Simulation summary

According to PBE, RhAl3 (space group Pm-3m) (under uniaxial strain of -2% in the [111] direction) has a volume of 14.4 Å³/atom.
At the PET-MAD-S 1.6 (machine-learned potential) level, TaNbN2 (space group P-6m2) (25% unlike-species pairs, P-6m2 ordering) shows a volume of 10.8 Å³/atom.